Computed values

[r2SCAN] Rb2GeBr4 (P21/m): bulk modulus = 11 GPa
[r2SCAN+rVV10] (NH4)3CsSn4Cl12 (P1): bulk modulus = 13 GPa
[r2SCAN] Cs2Pd9Pt6Te30 (P-31m): bulk modulus = 48 GPa
[r2SCAN] LaCeTiO5 (P21/m): bulk modulus = 118 GPa
[r2SCAN+rVV10] LiInOF2 (Pnma): bulk modulus = 72 GPa
[r2SCAN] Cu5Zn4Si (I4/mmm): bulk modulus = 132 GPa
[r2SCAN] SmZnAsO (R-3m): bulk modulus = 98 GPa
[r2SCAN] CuMg4O5 (Pnnm): bulk modulus = 156 GPa
[r2SCAN+rVV10] cubic antiperovskite Sr3SiO: bulk modulus = 54 GPa
[r2SCAN] AcFe2Al9 (P6/mmm): bulk modulus = 91 GPa
[r2SCAN] YNi3Cu2 (P6/mmm): bulk modulus = 152 GPa
[r2SCAN+rVV10] LiCd2Al5Te10 (I-4): bulk modulus = 32 GPa